DFT results

## amorphous InGaZnO4 (cooled at 3 K/ps), O atom (bonded to 1 Ga and 3 Zn; 3.20 Å from the defect) at an O vacancy holding two H (charge +2; as one H on metal and a hydroxyl; the missing O was bonded to 2 In, 1 Ga and 1 Zn; nearest metals Ga at 1.9 Å, Zn at 2.1 Å, In at 2.3 Å, In at 2.5 Å and Zn at 3.3 Å)
DFT (r2SCAN) results
remark: such values missed their lab check; a learned potential made the glass
C_Q(¹⁷O): 2.80 MHz
quadrupolar asymmetry: 0.54